Computed values

compound, symmetry, case, functional, computed bandgap energy [eV]
NiPtSi₂, Pmc2₁, constrained to the IrPtSi₂ lattice, r2SCAN, 0.00
Hf₂NbSe₂Te₄, P3m1, -, HSE06+D3(BJ), 0.00